First-principles data

With r2SCAN+U+rVV10, we obtain for CoTa2O7 (space group C2/m) a maximum atomic magnetic moment μ_max of 0.88 Bohr magnetons, a volume magnetization μ_0M of 0.00 T and an energy of the lowest non-ferromagnetic order relative to the ferromagnetic state of -4 meV per magnetic atom.
With r2SCAN, we obtain for Li5N (space group C2/c) a cell volume per atom of 14 Å3/atom.
Calculations on MoBiO3 (space group P1) with r2SCAN+rVV10 (remark: the magnetic order is undecided) yield a maximum atomic magnetic moment μ_max of 0.26 Bohr magnetons, a volume magnetization μ_0M of 0.02 T, an unsigned degree of spin polarisation at E_F of 12 % and an energy of the lowest non-ferromagnetic order relative to the ferromagnetic state of -4 meV per magnetic atom.
With r2SCAN, we obtain for Pd6MnLa (space group Fm-3m) a bulk modulus of 133 GPa.
Calculations on Ba2AsI (space group R-3m) with HSE06 yield a formation energy of -1.7 eV atom⁻¹.
With r2SCAN, we obtain for HfRh2Sn2 (space group Pmmn) a cell volume per atom of 19 Å3/atom.
With r2SCAN, we obtain for Ir3Mn (0001) (space group R-3m) a surface energy σ of 2.2 J m-2.
In the lab, La2NiMnO6 (double perovskite) shows an ordered moment of 3 μB (ceramic, for Mn, neutron diffraction). In the lab, La2NiMnO6 (double perovskite, P21/c) shows a saturation moment per atom of 0.496 μB (ceramic, low temperature). Calculations on lanthanum nickel manganese oxide (space group R-3) with r2SCAN+U yield a maximum atomic magnetic moment μ_max of 2.61 Bohr magnetons, a volume magnetization μ_0M of 0.16 T and an energy of the lowest non-ferromagnetic order relative to the ferromagnetic state of -45.4 meV per magnetic atom.
Calculations on Zr3PtB3 (space group Cmcm) with r2SCAN yield a cell volume per atom of 13 Å3/atom.
Calculations on V3Co3Ni2B9N9Cl16 (space group P3m1) with r2SCAN+rVV10 yield a shear modulus of 28.1 GPa and a Young's modulus of 71.8 GPa.
Calculations on CuHgO2 (space group I41/a) with r2SCAN yield a stabilization energy of the best altermagnetic state over the best non-altermagnetic state of 5.8 meV per magnetic atom, an average altermagnetic (AM) splitting of opposite-spin bands of 0.083 eV and a largest altermagnetic band splitting of 0.31 eV.
With r2SCAN+rVV10, we obtain for MoBiSbSe5 (space group Pbam) a magnetic moment of 0.0 μ_B/atom.